Calculated properties

compound & space group & method & remark & energy of mixing from Sc3Ir2Sn and Sc3Co2Sn in the P4/mmm structure [meV/atom] \\
\hline
Sc6CoIr3Sn2 & I4mm & DFT (r2SCAN) & doubtful: the reference from which the result counts may be unsound & -0.672 \\